Calculated properties

Calculations on Cd3BeO4 (Pmn21) with r²SCAN + spin-orbit coupling (remark: The undoped crystal's own electrons and holes change the coefficient by 10 μV/K or more up to 10¹⁹ per cm³ at 900 K, and the second set's often at heavier doping and lower temperature too. Those values, of which some even have their sign reversed, hang on the gap, and on giving electrons and holes the same relaxation time. r2SCAN usually makes a gap too narrow. HSE06 gives these bands a gap of 1.84 eV) yield a undoped Seebeck coefficient (a, 600 K) of -567 μV/K, a undoped Seebeck coefficient (a, 900 K) of -406 μV/K, a undoped Seebeck coefficient (b, 600 K) of -632 μV/K, a undoped Seebeck coefficient (b, 900 K) of -427 μV/K, a undoped Seebeck coefficient (c, 600 K) of -667 μV/K and a undoped Seebeck coefficient (c, 900 K) of -447 μV/K.
With HSE06 + spin-orbit coupling, we obtain for Sr2Ca2Bi2O (I4/mmm) a undoped Seebeck coefficient (600 K) of -43 μV/K and a undoped Seebeck coefficient (900 K) of -24 μV/K.
Calculations on Sr3Bi2Te2S4 (R-3m) with r²SCAN+rVV10 and r²SCAN yield a mean longitudinal polar phonon of 22 meV.
Calculations on Ca2Mg(BO3)2 (C2/m) (T = 600 K) with r2SCAN meta-GGA yield a cubic forces at classical thermal displacements percent of harmonic of 19, a four phonon percent of heat carrying phonons scattering of 27 and a tunnelling percent of conductivity of 35.
With r²SCAN + spin-orbit coupling, we obtain for mobile holes (h⁺) in Ca2InN (Cmcm) (remark: The undoped crystal's own electrons and holes change the coefficient by 10 μV/K or more up to 10²¹ per cm³ at 300 K, up to 10²¹ at 600 K and up to 10²¹ at 900 K, and the second set's often at heavier doping and lower temperature too. Those values hang on the overlap, and on giving electrons and holes the same relaxation time. r2SCAN can close a real gap. HSE06 gives these bands no gap) a Seebeck coefficient at 600 K (doping 1e+18 per cm³) of 14 μV/K, a Seebeck coefficient at 600 K (doping 1e+19 per cm³) of 14 μV/K, a Seebeck coefficient at 600 K (doping 1e+20 per cm³) of 14 μV/K and a Seebeck coefficient at 600 K (doping 1e+21 per cm³) of 10 μV/K.
Calculations on Na2MgSiO4 (Pc) (at 600 K) with r2SCAN meta-GGA yield a median free path (heat carriers) of 20 nm, a median speed (heat carriers) of 3.7 km/s and a median lifetime (heat carriers) of 4.6 ps.
With r²SCAN+rVV10, we obtain for CsHoCoSe3 (Cmcm) a rms displacement along one axis at 0 K (Cs) of 0.049 Å, a rms displacement along one axis at 0 K (Ho) of 0.036 Å, a rms displacement along one axis at 0 K (Co) of 0.048 Å and a rms displacement along one axis at 0 K (Se) of 0.044 Å.
Calculations on Fe8N (I4/mmm) with r2SCAN meta-GGA yield a highest mode slope of 5.1 cm-1/GPa, a highest mode Gruneisen parameter of 1.41, a least Gruneisen parameter of modes from 50 cm-1 of 0.4 and a bulk modulus of 195 GPa.
With r2SCAN meta-GGA, we obtain for AgHg2AlS4 (I-42m) (remark: signs depend on the cell's orientation) an ions' part of the Pockels coefficient (r41) of 9.38 pm/V and an ions' part of the Pockels coefficient (r63) of 3.20 pm/V.
With r2SCAN meta-GGA, we obtain for YBO3 (yttrium orthoborate) (Cmcm) a mean linear thermal expansion (1000 K) of 8.9 ppm/K and a mean linear thermal expansion (1300 K) of 9.0 ppm/K.
With r2SCAN meta-GGA, we obtain for YIn(AsO4)2 (I-4m2) (remark: signs depend on the cell's orientation) a Pockels coefficient (r13) of 0.32 pm/V and a Pockels coefficient (r51) of -0.28 pm/V.
With r²SCAN+U, we obtain for GaAl2VO6 (R3) a vibrational free energy (50 K) of 81 meV/atom, a vibrational free energy (100 K) of 81 meV/atom, a vibrational free energy (200 K) of 76 meV/atom, a vibrational free energy (298 K) of 66 meV/atom, a vibrational free energy (600 K) of 0.0 meV/atom and a vibrational free energy (1000 K) of -140 meV/atom.
Calculations on NaLi2LaP2 (P-3m1) (T = 300 K) with r2SCAN meta-GGA yield a lattice thermal conductivity within one 100 nm grain (a) of 2.5 W/(m K), a lattice thermal conductivity within one 100 nm grain (b) of 2.5 W/(m K) and a lattice thermal conductivity within one 100 nm grain (c) of 1.2 W/(m K).
With r2SCAN meta-GGA, we obtain for SrAgP (P63/mmc) (T = 600 K) a frequency below which heat is carried (50%) of 66 cm-1 and a frequency below which heat is carried (90%) of 135 cm-1.
With r2SCAN meta-GGA, we obtain for Nb4CoP (P4/mcc) a plasma energy (a) of 2.3 eV and a plasma energy (c) of 2.5 eV.
With r²SCAN+U and HSE06, we obtain for Mn2FeTaO6 (R3) an elastic constant (C11) of 316 GPa, an elastic constant (C12) of 155 GPa, an elastic constant (C13) of 121 GPa, an elastic constant (C33) of 245 GPa, an elastic constant (C44) of 72.0 GPa and an elastic constant (C14) of 10.2 GPa.
With r2SCAN meta-GGA, we obtain for K2BiF5 (Pnma) a mean on site force constant (K) of 44 N/m, a mean on site force constant (Bi) of 247 N/m and a mean on site force constant (F) of 68 N/m.
Calculations on YCr3(BO3)4 (R32) with r²SCAN+U and HSE06 yield a strongest infrared line of 1221 cm-1, a strongest infrared line's intensity of 8745 km/mol, a total infrared intensity of 20443 km/mol and a highest polar longitudinal frequency of 1449 cm-1.
Calculations on PO2F (phosphorus dioxide fluoride) (P212121) with r²SCAN+rVV10 yield a mean on site force constant (P) of 1071 N/m, a mean on site force constant (O) of 431 N/m and a mean on site force constant (F) of 276 N/m.
With r2SCAN meta-GGA, we obtain for Ag2MgSnS4 (P-42m) (remark: signs depend on the cell's orientation) a piezoelectric stress coefficient (e14) of -0.27 C/m² and a piezoelectric stress coefficient (e36) of -0.29 C/m².
With r²SCAN + spin-orbit coupling, we obtain for holes in Ge4Se3S (P-1) (remark: The undoped crystal's own electrons and holes change the coefficient by 10 μV/K or more up to 10¹⁸ per cm³ at 900 K, and the second set's often at heavier doping and lower temperature too. Those values hang on the gap, and on giving electrons and holes the same relaxation time. r2SCAN usually makes a gap too narrow. HSE06 gives these bands a gap of 1.43 eV) a Seebeck coefficient at 600 K (doping 1e+18 per cm³) of 645 μV/K, a Seebeck coefficient at 600 K (doping 1e+19 per cm³) of 448 μV/K, a Seebeck coefficient at 600 K (doping 1e+20 per cm³) of 259 μV/K and a Seebeck coefficient at 600 K (doping 1e+21 per cm³) of 104 μV/K.
Calculations on CsErZnTe3 (Cmcm) with r²SCAN+rVV10 and r²SCAN yield a strongest infrared line of 105 cm-1, a strongest infrared line's intensity of 229 km/mol, a total infrared intensity of 769 km/mol and a highest polar longitudinal frequency of 199 cm-1.
With r²SCAN+U, we obtain for MgFeAlO4 (P4122) a rms displacement along one axis at 0 K (Mg) of 0.048 Å, a rms displacement along one axis at 0 K (Fe) of 0.038 Å, a rms displacement along one axis at 0 K (Al) of 0.043 Å and a rms displacement along one axis at 0 K (O) of 0.050 Å.
With r2SCAN meta-GGA, we obtain for Zr6FeTe2 (P-62m) a vibrational free energy (50 K) of 27 meV/atom, a vibrational free energy (100 K) of 23 meV/atom, a vibrational free energy (200 K) of 3 meV/atom, a vibrational free energy (298 K) of -29 meV/atom, a vibrational free energy (600 K) of -169 meV/atom and a vibrational free energy (1000 K) of -414 meV/atom.
When Au5Sn (R32) is measured, the superconducting temperature is 1.1 K. Calculations on Au5Sn (R32) with r2SCAN meta-GGA yield an electron phonon coupling lambda of 0.58, a three lowest branches share of lambda of 37 %, a superconducting temperature of 0.84 K, a superconducting temperature anisotropic of 0.86 K, a superconducting temperature by McMillan's formula of 0.96 K and a superconducting temperature by Allen and Dynes formula of 0.99 K.
With r2SCAN meta-GGA, we obtain for marcasite-type osmium diphosphide a static dielectric constant of 27.5.
Calculations on electron transport in PrAsS (Pnma) with HSE06 hybrid DFT yield a Seebeck coefficient at 600 K (doping 1e+18 per cm³) of -42 μV/K, a Seebeck coefficient at 600 K (doping 1e+19 per cm³) of -108 μV/K and a Seebeck coefficient at 600 K (doping 1e+20 per cm³) of -84 μV/K.
With r2SCAN meta-GGA, we obtain for In 3d core-level photoemission in InNbO4 (indium orthoniobate) (P2/c) (reference: indium, in space group 139) a binding energy from the valence band top of 442.35 eV, a binding energy shift of -1.55 eV, an initial state part of the shift of -3.15 eV and a screening part of the shift of 1.60 eV.
As measured, SrWO4 (scheelite, I41/a) has a refractive index of 1.8696 (at 546.1 nm, in the basal plane). Calculations on SrWO4 (strontium tungsten oxide) (P4/nbm) with HSE06 hybrid DFT yield an electronic permittivity of 3.31, a refractive index of 1.82, a birefringence of 0.004, a reflectance below the gap of 0.085 and an electronic polarisability of 9.08 Å³ per formula unit.
Calculations on Gd3ScO6 (Cmc21) (T = 600 K) with r2SCAN meta-GGA yield a cubic forces at classical thermal displacements percent of harmonic of 21, a four phonon percent of heat carrying phonons scattering of 13 and a tunnelling percent of conductivity of 27.
With r2SCAN meta-GGA, we obtain for Al 2p core-level photoemission in inverse spinel nickel(II) aluminate (Imma) (reference: aluminium, in space group 225) a binding energy from the valence band top of 73.44 eV, a binding energy shift of 0.74 eV, an initial state part of the shift of -1.49 eV and a screening part of the shift of 2.23 eV.
Calculations on ZnGeN2 (zinc germanium dinitride) (I-42d) with r2SCAN meta-GGA yield a rms displacement along one axis at 0 K (Zn) of 0.040 Å, a rms displacement along one axis at 0 K (Ge) of 0.033 Å and a rms displacement along one axis at 0 K (N) of 0.049 Å.